{"compound": "NpCu2As2", "space_group": "P-3m1", "method": "the free ion's multiplets", "free f ion's effective moment at 300 K [μB]": 2.9}
{"compound": "Tm2SiI2", "space_group": "R-3m", "method": "the free ion's multiplets", "free f ion's effective moment at 300 K [μB]": 7.6}